First-principles data

compound & space group & case & theory & remark & result \\
\hline
ordered Ba$_{0.5}$Sr$_{0.5}$HfO$_3$ & P4/mmm & +2% (100) biaxial strain & DFT-PBE & doubtful & hole mass (harmonic mean over directions) 1.201 m_e \\
SnWO$_5$ & I4mm & - & DFT-r2SCAN & doubtful & hole mass (harmonic mean over directions) 1.535 m_e \\
Mg$_2$Cd$_2$ZnHgTe$_6$ & P1 & - & r2SCAN+D4 & - & hole mass (harmonic mean over directions) 0.268 m_e \\
ordered WSe$_{1.75}$S$_{0.25}$ & Cm & -1% (001) biaxial strain & PBE+D3(BJ) & - & hole mass (harmonic mean over directions) 0.790 m_e; energy relative to the unstrained cell 1.932 meV/atom; mean in-plane stress, positive in tension -1.537 GPa \\
Li$_4$TeSeO$_8$ & Amm2 & -1.5% (001) biaxial strain & DFT-PBEsol & doubtful & hole mass (harmonic mean over directions) 2.246 m_e \\
ordered SnS$_{1.5}$Se$_{0.5}$ & Cm & at 3 GPa & PBE+D3(BJ) & doubtful & hole mass (harmonic mean over directions) 0.885 m_e \\
PbTe2O5 & P21/c & - & PBE+rVV10L & - & hole mass (harmonic mean over directions) 2.271 m_e \\
GaAl3N4 & P-43m & - & DFT-PBE & - & hole mass (harmonic mean over directions) 0.627 m_e \\
Sn$_2$OF$_2$ & C2/m & uniaxially strained by -0.75% along [001] & rev-vdW-DF2 & doubtful: the k-points may have missed a band edge, or a crossing of bands & hole mass (harmonic mean over directions) 0.878 m_e \\
ordered GeSn$_{1.5}$Si$_{0.5}$N$_4$ & Pm & +1.5% biaxial strain parallel to (100), zero out-of-plane strain & DFT-r2SCAN & doubtful & hole mass (harmonic mean over directions) 2.166 m_e \\
ordered GaSe$_{0.25}$S$_{0.75}$ & - & nanosheet, uniaxially strained in-plane by -1.6%, normal to a shortest lattice vector & DFT-PBEsol & doubtful & hole mass (harmonic mean over directions) 2.826 m_e \\
Ga3AlPAs3 & Cm & +0.8% biaxial strain in the (010) plane & DFT-PBEsol & - & hole mass (harmonic mean over directions) 0.141 m_e; energy relative to the unstrained cell 1.270 meV/atom; mean in-plane stress, positive in tension 1.244 GPa \\